Computed values

* Co3Ni (P6_3/mmc, #194), pressurized to 8 GPa: MS0 magnetic moment 1.43 μB/atom
* Mo2CoPtAl8 (R3, #146): LAK density of states N(E) averaged over approximately EF ± 0.4 eV 0.303 states/eV per atom
* TaCu2 (Cmcm, #63): r²SCAN atomic volume 13.8 Å³/atom
* InSe, sheet: PBE0@PBE VBM depth below vacuum 6.74 eV
* lithium monouranate (Cmmm, #65): GGA-PBEsol lowest Γ-point phonon frequency excluding acoustic modes (imaginary reported as negative) -94.82 cm-1, ε∞ (isotropic average) 3.900, static refractive index n(0) averaged over directions 1.975
* Y3NiAl3Ge2 (P-62m, #189): GGA-PBEsol density of states N(E) averaged over approximately EF ± 0.2 eV 0.499 states/eV per atom
* Re6IrCo (P4/mmm, #123), lattice parameters set to Mn6IrCo values: OFR2 density of states N(E) averaged over approximately EF ± 0.2 eV 0.614 states/eV per atom
* Al3Sb2As (Cmcm, #63): HSE theoretical band gap Eg 0.00 eV
* Sc3Y2Ga2N7 (R3m, #160), pressurized to 3 GPa: HSE theoretical Eg^dir 2.075 eV
* C5FeSe5 (C2/c, #15), under biaxial strain of +1% in the (100) plane: rVV10 electron effective mass m* 3.15 mₑ
* CdZn2O3 (P3m1), +0.75% biaxial strain in the (10-10) plane: revPBE0 theoretical Eg^dir 1.843 eV
* Na8Ba2Bi3Sb (Pm, #6): GGA-PBEsol atomic volume 31.8 Å³/atom
* Ba5Mg6 (P-6m2, #187): SCAN+rVV10 theoretical band gap Eg 0.00 eV
* Co5PdNi2 (R3m), at 10 GPa: GGA-PBEsol atomic volume 10.6 Å³/atom
* Ag5Cu3 (Amm2, #38), +1.6% uniaxial deformation along [010], cell otherwise fixed: r²SCAN average distance from each atom to its closest neighbor 2.635 Å, smallest first-neighbour distance of silver 2.656 Å, distance from silver to the furthest atom in its first coordination sphere 3.146 Å
* CoCrS2Br2, free-standing 2D crystal, uniaxial strain εxx = +1%, x ∥ shortest lattice vector: GGA-PBEsol magnetic moment 0.50 μB/atom